Calculated properties

Formula, Symmetry, System, Theory, Result
LiMnRuO₄, "Imma, #74", -, r²SCAN, net moment 0.28 μB/atom
NbVN₂, "P3m1, #156", (0001)-plane biaxial strain: +1%, PBE, calculated band gap 0.00 eV